Calculations on a neutral N interstitial in HfNb$_{2}$WN$_{4}$ in P-6m2 (32-atom cell, μ$_{i}$ = μ$_{i}$(pure element)) with LAK (remark: doubtful: it includes the strain energy of another functional's geometry) yield an E$_{form}$ of 3.2 eV.
Calculations on ReSTe in I-4m2 with DFT-HSE06 yield a theoretical widest DOS gap near the Fermi level E$_{F}$ of 0.545 eV and a theoretical occupied-unoccupied gap of 0.545 eV.
Calculations on LaCoSi$_{3}$ in I4mm with DFT-r2SCAN yield a near-Fermi-level density of states (DOS, window half-width ≈ 0.2 eV) of 0.360 states/eV per atom.
With DFT-r2SCAN, we obtain for Ge-site Sn (4-fold site) in Ca$_{2}$PtGe$_{2}$ in C2/m (substitution level 1/12) a near-Fermi-level density of states (DOS, window half-width ≈ 0.4 eV) of 0.391 states/eV per atom.
Calculations on Mg$_{2}$HfPt$_{3}$ in P-3m1 with mBEEF (remark: doubtful: it includes the strain energy of another functional's geometry) yield a heat of formation of -1.1 eV atom⁻¹.
With Stillinger-Weber (force field), we obtain for ordered Cd$_{0.2}$Hg$_{0.8}$Se$_{0.2}$S$_{0.6}$Te$_{0.2}$ in C222 a bulk elastic modulus of 57 GPa.
With DFT-HSE06, we obtain for a (1 1 0)-oriented MoPt$_{5}$Cu$_{4}$ surface in P4/mmm (5.8 Å thick layer) an electron work function of 5.1 eV.
With DFT-r2SCAN, we obtain for Ag4CuPd5 in Amm2 a near-Fermi-level density of states (DOS, window half-width ≈ 0.4 eV) of 0.575 states/eV per atom and a mixing energy relative to Ag$_{2}$Cu$_{3}$ and Ag$_{2}$Pd$_{3}$ in the I4/mmm structure of -30.82 meV atom⁻¹.
With DFT-r2SCAN, we obtain for Sn$_{2}$GeC in P-4m2 a mass per unit volume of 6.108 g cm⁻³, an average nearest-neighbor distance of 2.363 angstrom, an average distance from C to its 4 nearest neighbors of 2.296 angstrom and an average distance from Ge to its 4 nearest neighbors of 2.564 angstrom.
With PET-MAD-S 1.6 (machine-learned potential), we obtain for RuRhAlSi in F-43m (remark: without LO-TO splitting) a highest-frequency Γ mode without LO–TO splitting of 340 cm^-1.
Calculations on the (010) surface of Sr2InNbO6 in P21/c (8.6 Å film) with DFT-HSE06 yield a specific surface energy of 1.1 J/m^2.
Calculations on MoPt3Pd3 in P63/m with vdW-DF3-opt2 yield a heat of formation of -0.2 eV atom⁻¹.
With PET-OMAD-S (machine-learned potential), we obtain for the neutral Al vacancy in NbCuAl$_{2}$ in P4/mmm (32-atom cell, μ$_{i}$ = μ$_{i}$(pure element)) an E$_{form}$ of 2.5 eV.
Calculations on a (11-20)-oriented Na$_{3}$LaCl$_{6}$ surface in R-3 (7.0 Å thick layer) with PBEsol+D3(BJ) yield an electron affinity of 2.4 eV.
Calculations on Se substituting for P (site 1 of 2) in Ga3PAsSb in P3m1 (1 in 8) with r²SCAN+SOC (remark: doubtful) yield an energy of substitution of 0.2 eV.
Calculations on Zn-site P in tetragonal spinel ZnV$_{2}$O$_{4}$ (substitution level 1/4) with DFT-r2SCAN (remark: not the ground state; doubtful) yield an energy of substitution of 2.3 eV.